{"formula": "CdGeP₂", "sg": "R3m, #160", "measured": "CdGeP2 (chalcopyrite, I-42d): density 4.48 g/cm³", "xc": "r2SCAN", "mass density [g/cc]": 4.426, "average nearest-neighbor distance ⟨dNN⟩ [Å]": 2.363, "a [Å]": 4.028, "lattice parameter c [Å]": 19.79, "average distance d_avg from Cd to the 4 nearest atoms [Å]": 2.507}
{"formula": "Ag₂AlGaS₄", "sg": "I4̄, #82", "case": "m/n superlattice, m = 1, n = 1", "xc": "PBEsol", "me* [m0]": 0.18}